Mn₃Co₆Ga₂Si [I4/mmm, #139] (-1% equibiaxial strain in (001)) was studied in DFT-PBEsol, where its unit-cell edge length a equals 3.917 Å, its lattice parameter c equals 17.11 Å, its crystal density equals 8.677 g/cm³, its mean distance to the closest neighbouring atom equals 2.405 Å, its minimum first-shell distance around Ga equals 2.434 Å and its longest Ga bond length in the first coordination shell equals 2.452 Å.